{"compound": "orthorhombic MnCuPt8Pd6", "space_group": "#65", "method": "DFT-PBEsol", "net magnetization [μB/atom]": 0.28}
{"compound": "TiNbO4", "space_group": "I41md", "method": "DFT-HSE06", "density of states within about 0.4 eV of the Fermi energy [states/eV per atom]": 0.474}
{"compound": "MgNi2In4", "space_group": "R-3m", "system": "(11-20) surface, 10.7 Å film", "method": "DFT-PBEsol", "calculated band gap [eV]": 0.00}
{"compound": "Sc3Pt2Al", "space_group": "Immm", "method": "r2SCAN+SOC", "calculated band gap [eV]": 0.00}